Formula, Space group, Case, Theory, Remark, Result
SiSn, Fmmm, "Sn_Si⁰ center, 48-atom cell", r²SCAN, -, density of states within about 0.4 eV of the Fermi energy 0.099 states/eV per atom
Ti₂Ga, Cmcm, "(001) surface plane, 6.8 Å film", mBEEF, -, density of states within about 0.2 eV of the Fermi energy 1.377 states/eV per atom
In₂Ga₂As₃Sb, Fmm2, "Ge_Sb center, 1 in 4", GGA-PBEsol, -, substitutional energy 0.64 eV
La₃CSb, Pm-3m, -, HSE, -, density of states within about 0.4 eV of the Fermi energy 0.573 states/eV per atom; modulus of rigidity (Hill average) 44.26 GPa; Young's modulus (Voigt–Reuss–Hill average) 109.2 GPa; elastic tensor component C11 145.0 GPa; elastic tensor component C12 29.92 GPa; elastic tensor component C44 37.09 GPa
Sn₄Ge₄SeTe₇, P1, "Sn_Te⁰ center (site 6 of 7), 32-atom cell", LAK, -, theoretical largest energy gap near the Fermi level 0.210 eV; theoretical HOMO-LUMO gap 0.000 eV
TiMo2, P-3m1, "(11-20) surface, 8.8 Å film", DFT-LDA, -, density of states within about 0.2 eV of the Fermi energy 1.105 states/eV per atom
Ta₄NbC₅, -, "(001) thin film, about 9 Å thick", HSE, -, work function φ 3.39 eV
ZrSnS2Se2, Cc, -, r²SCAN, -, unit cell dimension a 10.59 Å; cell length b 10.94 Å; cell length c 7.477 Å
La₄Y₂PSb₅, P-1, -, GGA-PBEsol, -, theoretical Eg 0.00 eV
Ga₆N₅P, R3, "P_Ga⁰ center (site 4 of 4), 24-atom cell, from the pure elements", GGA-PBEsol, -, formation energy 3.41 eV
Ca₆ZnAl, I4/mmm, -, WC, doubtful: it includes the strain energy of another functional's geometry, E_f -0.10 eV atom⁻¹
magnesium dicarbide, P4₂/mnm, "(110) surface plane, 5.5 Å film", r²SCAN, -, E_vac − E_CBM 3.05 eV
AsP, P3m1, "two-dimensional structure, 4 layers", r2SCAN+D3(BJ), doubtful: the smearing may have much effect on the result, E_vac − E_CBM 5.41 eV
TaPd2, Immm, "(100) surface, 7.1 Å film", PET-MAD-S 1.6 (machine-learned potential), -, surface energy per unit area 2.42 J/m2
Cu₂HgSnS₄, I-42m, -, vdW-DF3-opt2, -, theoretical HOMO-LUMO gap 0.046 eV
Zr₂Co₂Al, Immm, -, SevenNet-l3i5 (machine-learned potential), -, B0 132 GPa
Mn₃Fe₂Co₂, R-3m, "(11-20) surface plane, 4.8 Å film", GGA-PBEsol, doubtful, mean nearest-neighbour distance 2.292 Å; vertical distance between the film's topmost and bottommost nuclei 3.354 Å; shortest interatomic contact 2.274 Å
U₂Fe₂Sn, P4/mbm, "(100) surface plane, 7.2 Å film", PBEsol+SOC, doubtful, surface energy per unit area 1.91 J/m2
Cs₂Rb₂AgAuP₂, C2, -, PET-OMat-S+D3(BJ) (machine-learned potential), -, S-wave velocity of the polycrystalline material 1.165 km/s; elastic-constant Debye temperature TD 122.6 K
TaRh, P2/m, -, PBEsol+DMFT, -, largest persistent d-electron local moment in the paramagnet 0.032 μ_B; largest instantaneous d-shell magnetic moment 1.256 μ_B; quasiparticle mass enhancement 1.035
tin(IV) sulfide, -, two-dimensional structure, r²SCAN, -, ionisation energy 7.12 eV
Ti₂TaMoS₈, Imm2, "Vac_S⁰ center (site 1 of 4), 24-atom cell, from the pure elements", rev-vdW-DF2, doubtful: it includes the strain energy of another functional's geometry, formation energy 3.34 eV
YCuP, P-6m2, -, GGA-PBEsol, -, E_f -1.10 eV atom⁻¹
Cr₆AlP, Pm-3, -, LAK, -, density of states within about 0.4 eV of the Fermi energy 0.644 states/eV per atom